{"formula": "hydroxylated m-ZrO2(-111), bridging OH coverage 4.5 nm⁻²", "case": "H2O adsorbed on a full inhibitor layer of ethanol (bound by EtOH + OH* → C2H5O* + H2O; 4.5 per nm²), slab cell with a surface area of 1.33 nm²", "xc": "HSE06-D3(BJ)//r2SCAN+rVV10", "remark": "r2SCAN+rVV10 missed its lab check on layers' densities and losses", "molecular adsorption energy (negative if bound) [eV]": -1.18}
{"formula": "model native oxide of Mo: a-MoO3, 4.1 OH nm⁻²", "case": "tricarbonyl(trimethylenemethane)ruthenium adsorbed on a full inhibitor layer of ethanol (bound by EtOH + OH* → C2H5O* + H2O; 3.4 per nm²), less one molecule per cell,, slab cell with a surface area of 1.46 nm²", "xc": "optB88-vdW//r2SCAN+rVV10", "remark": "not checked against measurements; one patch of a glass that a learned potential made", "molecular adsorption energy (negative if bound) [eV]": -0.91}
{"formula": "clean TiN(100)", "case": "tricarbonyl(trimethylenemethane)ruthenium adsorbed on a full inhibitor layer of trimethoxy(phenyl)silane (bound by SiPh(OMe)3 → SiC8H11O2* + CH3O*; 1.1 per nm²), slab cell with a surface area of 1.78 nm²", "xc": "rev-vdW-DF2//r2SCAN+rVV10", "remark": "not checked against measurements; the adsorbed precursor has a lower state, perhaps behind a barrier", "molecular adsorption energy (negative if bound) [eV]": -0.61}
{"formula": "amorphous WO3 with 4.1 OH per nm² (a model of tungsten's native oxide), carrying the product of MoO2(acac)2 → MoO2(acac)* + acac*", "case": "H2 adsorbed, slab cell with a surface area of 1.46 nm²", "xc": "r2SCAN+rVV10", "remark": "not checked against measurements; one patch of a glass that a learned potential made; the precursor's own reaction is doubtful", "molecular adsorption energy (negative if bound) [eV]": -0.07}